Q: What does r2SCAN+rVV10 give for Au1 Sn1 Y1 (space group P6_3mc)?
A: The bulk modulus is 91 GPa.

Task: estimate the HSE06 result for Hg1 O27 Zn26 (space group F-43m).
Answer: computed band gap with spin-orbit coupling 2.09 eV, density 5.92 g/cm³ and energy above competing phases 25 meV/atom